Simulation summary

the reaction B2* → 2 B* on Si-terminated NbSi2(10-12) by optB88-vdW//rev-vdW-DF2 (remark: not checked against measurements) → reaction energy for separately adsorbed reactants and products -0.71 eV
gas-phase protolysis MoO2Br2 + (CH3)3CNH2 → MoO2((CH3)3CNH)Br + HBr by transition-state theory with Eckart tunneling on ωB97M-V//ωB97X-D3(BJ) (remark: this method missed its lab check on rates) → base-10 logarithm of the limiting high-pressure rate constant k_∞ in cm³ molecule⁻¹ s⁻¹ at 100 °C -20.9, base-10 logarithm of the limiting high-pressure rate constant k_∞ in cm³ molecule⁻¹ s⁻¹ at 200 °C -19.8, base-10 logarithm of the limiting high-pressure rate constant k_∞ in cm³ molecule⁻¹ s⁻¹ at 300 °C -19.0, base-10 logarithm of the limiting high-pressure rate constant k_∞ in cm³ molecule⁻¹ s⁻¹ at 400 °C -18.5
reaction SiH2(OH)-Si(OH)3 + H2O (Si-Si cleavage, aqueous, Si cluster model), associative mechanism, in pure water, 3 extra water molecules treated explicitly by ωB97M-V/C-PCM//B3LYP-D4 (remark: this method missed its lab check) → activation free energy at 25 °C (largest rise from the reactants or any earlier minimum) 115.9 kJ mol⁻¹, log10 of the per-bond transition state theory rate in s⁻¹ at 25 °C in pure H2O -7.5
V_O–2H complex near the interface of a-HfO2 on a-InGa3Zn2O8, at a depth of 1.4 Å in amorphous InGa3Zn2O8 from interface 1 by DFT (r2SCAN) (remark: one site in one model; the passivant doesn't stay bonded at the defect; this method missed its lab check) → d(O-H), q = +4 1.008 Å, harmonic O-H stretch frequency at charge +4 2867 1/cm, anharmonically corrected O-H stretching frequency, q = +4 2347 1/cm, harmonic O-D bond-stretching wavenumber, charge state q = +4 2087 1/cm, O-D stretch frequency including anharmonicity, defect charge +4 1827 1/cm
ZrO2:Ce (Pca2₁, Ce on 3.12% of cation sites), fully relaxed at zero stress, one Zr31CeO64 special quasirandom structure, uniform switching path that exchanges the polar and spacer layers by DFT (r2SCAN) (remark: not checked against measurements) → ferroelectric switching barrier 35.9 meV per formula unit, E_reversed − E_initial (dopants fixed in place) 0.0 meV per formula unit, P_s = ΔP/2 along the c axis 50.3 μC cm⁻²
amorphous In-Zn mixed oxide with a molar In-to-Zn ratio of 1:5, Zn atom (bonded to 5 O; to 4 O without the defect; 3.55 Å from the defect) at an O vacancy (charge 0; the missing O was bonded to 4 Zn; nearest metals Zn at 1.7 Å, Zn at 1.9 Å, Zn at 2.1 Å, Zn at 2.8 Å and Zn at 2.9 Å) by DFT (r2SCAN) (remark: such values missed their lab check; a learned potential made the glass; it may ionize in a larger cell) → ⁶⁷Zn NQCC (C_Q) 17.0 MHz, EFG tensor asymmetry 0.76
one Ti atom on free-standing monolayer h-BN with a 21.8° tilt boundary of pentagons and heptagons, with N-N bonds, where it lands from below by r2SCAN+rVV10 → net atomic charge of Ti from Bader analysis 0.40 e, Hirshfeld spin moment of Ti 3.22 μ_B, total magnetic moment 4 μ_B, shortest Ti-N distance 2.39 Å, shortest Ti-B distance 2.45 Å
single W adatom on W(110) at −1.5% biaxial strain by r2SCAN+rVV10 → d_min(adatom–W) at the lowest-energy adsorption site 2.45 Å, adatom z coordinate at its ground-state site, with the clean surface's topmost atom at z = 0 1.86 Å, atoms-in-molecules (AIM) charge at the lowest-energy site -0.19 e, absolute Hirshfeld spin moment of the adatom at its most stable site 0.00 μ_B
amorphous InGaZnO4 (cooled at 270 K/ps), O atom (bonded to 2 Ga and 1 Zn; 2.79 Å from the defect) at an O vacancy holding two H (charge +2; as one H on metal and a hydroxyl; the missing O was bonded to 1 In, 1 Ga and 2 Zn; nearest metals Ga at 1.8 Å, In at 2.1 Å, Zn at 2.4 Å, Zn at 2.5 Å and In at 3.5 Å) by DFT (r2SCAN) (remark: such values missed their lab check; a learned potential made the glass) → nuclear quadrupole coupling constant C_Q of ¹⁷O 6.06 MHz, EFG tensor asymmetry 0.55
gas-phase dissociative ionization e⁻ + YCl3(OMe2) → YCl3 + Me2O⁺ + 2 e⁻ by B2GP-PLYP-D3(BJ)//ωB97X-D3(BJ) (remark: not checked against measurements) → E_th (thermochemical, 0 K) 11.34 eV
CH3C(CH3)O on Al-terminated Al3Ti(110) by detailed balance with unit sticking on r2SCAN+rVV10//rev-vdW-DF2 (remark: the same calculation in rev-vdW-DF2 missed its lab check on binding energies) → log₁₀ of the desorption rate coefficient in s⁻¹ at 200 °C 6.0, log₁₀ of the desorption rate coefficient in s⁻¹ at 300 °C 8.2, log₁₀ of the desorption rate coefficient in s⁻¹ at 400 °C 9.7
a-TiO2 (4.1 OH/nm²), reaction O-H* + Hf(MeCp)2Me(OMe) → O-Hf(MeCp)2Me* + MeOH (Hf(MeCp)2Me(OMe) = methoxo(methyl)bis(methylcyclopentadienyl)hafnium), 1.46 nm² supercell by r2SCAN+rVV10 (remark: this method missed its lab check on barriers; one patch of a glass that a learned potential made) → activation barrier from the adsorbed state 0.57 eV, ΔE_TS (vs. separated reactants) -1.06 eV
amorphous In-Zn mixed oxide with a molar In-to-Zn ratio of 5:1, Zn atom (neighbours O at 1.89, 1.92, 2.00 and 2.01 Å; nearest metal In at 2.93 Å), defect-free quenched configuration #2 by r2SCAN ΔSCF (remark: not checked against measurements; a learned potential made the glass) → Zn 2p chemical shift in binding energy, referenced to the average of all Zn sites in the defect-free film -0.01 eV
α-quartz silicon(IV) oxide, Fe_Si defect, charge 0, spin 2, about C2 symmetry, nucleus: O with 2 Si at 1.61 to 1.62 Å, 3.51 Å from the atom with the most spin, mean of 2 alike by PBEsol on HSE06 geometries → Fermi contact hyperfine coupling a_iso of ¹⁷O -0.80 MHz, electron–nuclear dipolar coupling constant T for ¹⁷O (A∥ = A_iso + 2T) -0.31 MHz, ¹⁷O quadrupolar coupling constant C_Q -5.22 MHz, Voronoi spin population of the atom 0.004 electrons
mixed H/Cl-terminated Si(110), made from the one-H-per-top-Si-atom surface by replacing 9.6 H per nm² with Cl, removal of one surface atom as SiCl4(g), 1.25 nm² surface cell by r2SCAN+rVV10 (remark: not checked against measurements; an upper bound) → ΔE_rem (minimum over sites found, any ligands supplied by the surface) 3.16 eV
the first transition state in the aqueous cleavage of the Si-N bond of Si(OH)2-NH in the ring Si(OH)2NH(SiH2NH)3 (a cluster model of silicon nitride) by HF, 3 further explicit waters, etchant at 1 mol/L, associative path; at this point: Si-F forms by B3LYP-D4/C-PCM → r(Si–N_leaving) 1.706 Å, absolute value of the imaginary frequency 149 1/cm, silicon–fluorine separation along the forming bond 2.384 Å, angle of the bond being formed to the leaving-group bond 84 °
wurtzite gallium mononitride (P6_3mc, no. 186), V_N-H_i pair, charge 0, atom: N with 4 Ga at 1.92 to 1.96 Å, 3.3 Å from the defect by HSE06 ΔSCF on r2SCAN geometries (remark: such values missed their lab check) → E_B(N 1s) − E_B(N 1s, perfect crystal) -0.38 eV
monoclinic zirconium(IV) oxide, Ti_Zr defect, charge +2, spin 1, about C1 symmetry, nucleus: O with 3 Zr at 2.02 to 2.24 Å, 2.73 Å from the atom with the most spin by hybrid DFT (HSE06) (remark: a lower, rearranged state exists) → Fermi contact hyperfine coupling a_iso of ¹⁷O -6.21 MHz, electron–nuclear dipolar coupling constant T for ¹⁷O (A∥ = A_iso + 2T) 2.98 MHz, ¹⁷O quadrupolar coupling constant C_Q -0.85 MHz, asymmetry parameter of the electric-field-gradient (EFG) tensor 0.82, Voronoi spin population of the atom 0.064 electrons, s-projected spin magnetization within the atom's PAW sphere 0.002 electrons
β-Si3N4(0001) with 6.0 OH and 6.0 NH per nm², etch step (*N)2(*NH)Si(OH) + HCl(g) → (*N)2(*NH)SiCl + H2O(g) (HCl replacing OH), 1.50 nm² cell by HSE06-D3(BJ)//r2SCAN+rVV10 with a ωB97M-V cluster correction (remark: not checked against measurements; the surface is metastable, as it has a lower form) → adsorption energy ΔE_ads of the unreacted species (more negative = more strongly bound) -0.30 eV, ΔE (separated reactants → separated products) 0.28 eV, energy of reaction from infinitely separated reactants to surface-bound products prior to desorption -0.14 eV, energy required to desorb the volatile reaction product 0.42 eV
reaction Ru(tmm)(CO)2* → Ru(tmm)(CO)* + CO* on Ru/Si-terminated CsCl-type RuSi(110), tmm: trimethylenemethane by harmonic transition-state theory on optB88-vdW//rev-vdW-DF2 (remark: the same calculation in rev-vdW-DF2 missed its lab check on barriers) → log10 of the rate constant of the forward reaction in s⁻¹ at 200 °C 9.3, log10 of the rate constant of the forward reaction in s⁻¹ at 300 °C 10.0, log10 of the rate constant of the forward reaction in s⁻¹ at 400 °C 10.4, log10 of the reverse rate coefficient in s⁻¹ per surface site at 300 °C, for unit coverages of the reacting species 7.1
oxygen vacancy in amorphous In–Ga–Zn–O (In:Ga:Zn = 2:1:2), sample #4 (161 atoms), Fermi level at the CBM, relative to ½O2 by DD-PBE0 (remark: a learned potential made the glass; not checked against measurements; corrected for the glass's own relaxation) → minimum formation energy among the sites for charge +2 2.41 eV
gas-phase reaction SeCl(hmds) → SeCl + hmds, hmds: bis(trimethylsilyl)amido by a collision-limit estimate on CCSD(T)//PBE0-D3(BJ) (remark: not checked against measurements) → log10 of the upper limit to the high-pressure-limit rate constant (s⁻¹) at 200 °C -11.7, log10 of the upper limit to the high-pressure-limit rate constant (s⁻¹) at 300 °C -6.3, log10 of the upper limit to the high-pressure-limit rate constant (s⁻¹) at 400 °C -2.5
F-covered monoclinic HfO2(-111), 18.3 F atoms/nm², ligand transfer F* + SiCl4 → Cl* + SiFCl3, which hands Cl to a top Hf atom (originally bonded to 5 F and 3 O; already with 2 Cl in place of as many F; already 2.8 Å from its original site), 1.31 nm² surface cell by r2SCAN+rVV10 (remark: other bonds change too; the starting surface has a lower form; the surface is metastable, as it has a lower form) → length of the newly formed Cl-Hf bond in the product 2.34 Å
CH3CH2OH* → CH3CH2O* + H* on Mo(110) already carrying 10.7 × 10¹⁴ F adatoms/cm², surface cell area 1.12 nm² by rev-vdW-DF2 (remark: the layer has a lower arrangement that the search missed; the barrier may be too high, as the path starts above the reactants' lowest state) → O-H bond length in the transition state (breaking bond) 1.22 Å, TS imaginary mode frequency with a frozen slab (absolute value) 1263 1/cm, q_Bader(ads) at the TS -0.24 e, ΔZPE‡ (forward) -0.20 eV